Calculated properties

In2AlPAs2 [Imm2]
functional: rev-vdW-DF2
theoretical direct band gap: 0.276 eV

cubic Co16Ti6SiAs6 [No. 225]
functional: PBE
a: 11.25 Å

tetragonal CuLi2S2 [No. 82]
functional: PBE
average volume per atom: 17.0 Å³ per atom

Li2TaNbO6 [R-3], at 6 GPa
functional: PBEsol
remark: doubtful
hole effective mass (harmonic mean over directions): 1.601 m₀

tetragonal ZnSrAsF [No. 129]
functional: PBEsol
crystallographic density Dx: 5.506 g/cm^3
mean nearest-neighbor separation: 2.508 Å
a: 4.069 Å
c lattice constant: 8.995 Å
⟨d⟩ from the As site to its 4 NNs: 2.554 Å

wurtzite zinc oxide, +1.8% shear deformation between [0001] and [11-20]
functional: rigid-ion Morse (force field)
strain-induced change in total energy: 0.508 meV per atom
shear stress component: 0.787 GPa

tetragonal NiCs2F4 [No. 139]
functional: PBE+U
magnetization M: 0.00 μB per atom

monoclinic AlGa2Sb3 [No. 12], (001)-plane biaxial strain: +2%, cell clamped out of plane
functional: PET-OMat-S (machine-learned potential)
strain-induced change in total energy: 6.555 meV per atom
mean in-plane normal stress in the tension-positive convention: 2.126 GPa